First-principles data

Task: estimate the r²SCAN result for In$_2$La$_8$Y (Immm).
Answer: elastic constant (C11) 46.4 GPa, elastic constant (C12) 30.5 GPa, elastic constant (C13) 24.9 GPa, elastic constant (C22) 46.2 GPa, elastic constant (C23) 32.6 GPa and elastic constant (C33) 34.1 GPa

Q: What does r²SCAN give for Ti$_2$V$_3$W$_2$ (R$\bar{3}$m)?
A: The elastic constant (C11) is 283 GPa, the elastic constant (C12) is 136 GPa, the elastic constant (C13) is 122 GPa, the elastic constant (C33) is 259 GPa, the elastic constant (C44) is 69.5 GPa and the elastic constant (C14) is 1.4 GPa.

Task: estimate the r²SCAN result for AgAlAuMg (F$\bar{4}$3m).
Answer: elastic constant (C11) 123 GPa, elastic constant (C12) 96.2 GPa and elastic constant (C44) 63.1 GPa

Task: estimate the r2SCAN+rVV10 result for CuInSnSe4 (I-4).
Answer: elastic constant (C16) 1.0 GPa

Q: What does r²SCAN give for Ba2TeO5 (C2/c) (remark: elastically unstable)?
A: The elastic constant (C44) is 2.4 GPa, the elastic constant (C55) is 56.8 GPa, the elastic constant (C66) is 42.7 GPa, the elastic constant (C15) is -14.0 GPa, the elastic constant (C25) is 7.5 GPa and the elastic constant (C35) is -9.4 GPa.

Task: estimate the r²SCAN result for cadmium selenate (CdSeO$_4$) (Pmn2$_1$).
Answer: elastic constant (C44) 37.2 GPa, elastic constant (C55) 20.7 GPa and elastic constant (C66) 19.7 GPa

Q: What does r²SCAN give for La$_3$PdSi$_3$ (C2/m)?
A: The elastic constant (C46) is 7.6 GPa.

Q: What does r²SCAN give for PtP2O7 (P-1)?
A: The elastic constant (C44) is 79.0 GPa, the elastic constant (C55) is 80.6 GPa, the elastic constant (C66) is 41.1 GPa, the elastic constant (C14) is 6.0 GPa, the elastic constant (C15) is 15.0 GPa and the elastic constant (C16) is -31.1 GPa.

Task: estimate the r²SCAN result for BiPt$_2$Sn (Pmmn).
Answer: elastic constant (C11) 160 GPa, elastic constant (C12) 90.8 GPa, elastic constant (C13) 116 GPa, elastic constant (C22) 237 GPa, elastic constant (C23) 89.2 GPa and elastic constant (C33) 158 GPa

Task: estimate the r2SCAN+rVV10 result for As$_4$Ba$_2$Ga$_2$In (C2/m).
Answer: elastic constant (C46) 8.8 GPa

Task: estimate the r²SCAN result for CaGaAs (Cmcm).
Answer: elastic constant (C11) 127 GPa, elastic constant (C12) 20.1 GPa, elastic constant (C13) 25.4 GPa, elastic constant (C22) 116 GPa, elastic constant (C23) 28.7 GPa and elastic constant (C33) 125 GPa

Q: What does r²SCAN give for In$_2$Pt$_2$Sr (C2/m)?
A: The elastic constant (C46) is 5.3 GPa.

Task: estimate the r²SCAN result for Ca$_2$P$_3$Rh$_3$ (Immm).
Answer: elastic constant (C44) 57.2 GPa, elastic constant (C55) 71.9 GPa and elastic constant (C66) 86.4 GPa

Q: What does r²SCAN give for Ag$_2$Ca$_3$Zn$_7$ (R$\bar{3}$m)?
A: The elastic constant (C11) is 103 GPa, the elastic constant (C12) is 46.7 GPa, the elastic constant (C13) is 36.0 GPa, the elastic constant (C33) is 132 GPa, the elastic constant (C44) is 25.2 GPa and the elastic constant (C14) is 1.2 GPa.

Q: What does r2SCAN+U give for CaNi4O6 (Cmcm)?
A: The elastic constant (C11) is 303 GPa, the elastic constant (C12) is 109 GPa, the elastic constant (C13) is 104 GPa, the elastic constant (C22) is 277 GPa, the elastic constant (C23) is 134 GPa and the elastic constant (C33) is 256 GPa.

Task: estimate the r²SCAN result for Ca$_3$Ga$_3$PtSi$_2$ (P$\bar{6}$2m).
Answer: elastic constant (C11) 125 GPa, elastic constant (C12) 40.2 GPa, elastic constant (C13) 49.9 GPa, elastic constant (C33) 155 GPa and elastic constant (C44) 68.0 GPa

Q: What does r²SCAN give for Ti3NiIr2InAl2 (Amm2)?
A: The elastic constant (C11) is 259 GPa, the elastic constant (C12) is 126 GPa, the elastic constant (C13) is 106 GPa, the elastic constant (C22) is 292 GPa, the elastic constant (C23) is 134 GPa and the elastic constant (C33) is 306 GPa.

Q: What does r²SCAN give for Ba$_3$MgO$_9$Sb$_2$ (P$\bar{3}$m1)?
A: The elastic constant (C11) is 265 GPa, the elastic constant (C12) is 74.1 GPa, the elastic constant (C13) is 63.7 GPa, the elastic constant (C33) is 280 GPa, the elastic constant (C44) is 80.4 GPa and the elastic constant (C14) is 16.3 GPa.

Q: What does r²SCAN give for magnesium orthotellurate (Mg$_3$TeO$_6$) (R$\bar{3}$)?
A: The elastic constant (C15) is 25.8 GPa.

Task: estimate the r²SCAN result for CoPd$_2$ (C2/m).
Answer: elastic constant (C44) 63.5 GPa, elastic constant (C55) 61.4 GPa, elastic constant (C66) 71.4 GPa, elastic constant (C15) -28.6 GPa, elastic constant (C25) 3.3 GPa and elastic constant (C35) 18.0 GPa

Task: estimate the r²SCAN result for MgNi2In2 (P-3m1).
Answer: elastic constant (C11) 149 GPa, elastic constant (C12) 62.6 GPa, elastic constant (C13) 60.4 GPa, elastic constant (C33) 225 GPa, elastic constant (C44) 50.2 GPa and elastic constant (C14) -1.6 GPa

Q: What does r²SCAN give for AgAuInPd (I$\bar{4}$m2)?
A: The elastic constant (C11) is 152 GPa, the elastic constant (C12) is 105 GPa, the elastic constant (C13) is 127 GPa, the elastic constant (C33) is 144 GPa, the elastic constant (C44) is 51.6 GPa and the elastic constant (C66) is 20.5 GPa.

Task: estimate the r2SCAN+U result for LaMo$_2$O$_8$Sr (I$\bar{4}$).
Answer: elastic constant (C11) 162 GPa, elastic constant (C12) 96.5 GPa, elastic constant (C13) 56.3 GPa, elastic constant (C33) 125 GPa, elastic constant (C44) 35.1 GPa and elastic constant (C66) 50.5 GPa

Task: estimate the r2SCAN+U result for Ba$_4$Mn$_3$O$_{12}$Ti (R$\bar{3}$m).
Answer: elastic constant (C11) 253 GPa, elastic constant (C12) 81.2 GPa, elastic constant (C13) 64.0 GPa, elastic constant (C33) 297 GPa, elastic constant (C44) 54.4 GPa and elastic constant (C14) 4.4 GPa